{"compound": "cubic Bi3Sn4In4Sb", "space_group": "P-43m, no. 215", "system": "P = 1.5 GPa", "method": "MS-B86bl", "remark": "doubtful", "N(E) within ~0.4 eV of E_F [states/eV per atom]": 0.324}
{"compound": "orthorhombic NiPtFeMn", "space_group": "Pmmm, no. 47", "system": "P = 3 GPa", "method": "TPSS", "N(E) within ~0.4 eV of E_F [states/eV per atom]": 0.806, "maximum local spin moment [μB]": 3.203}
{"compound": "orthorhombic Ga5Co6Ge", "space_group": "Cmmm, no. 65", "system": "non-spin-polarized", "method": "DFT (LDA)", "N(E) within ~0.4 eV of E_F [states/eV per atom]": 0.717}
{"compound": "Ba2CoPO6", "space_group": "Fm-3m", "system": "no spin", "method": "DFT-PBEsol", "N(E) within ~0.4 eV of E_F [states/eV per atom]": 0.710, "total energy with respect to the ferromagnetically initialised solution [meV per Co atom]": 892.9}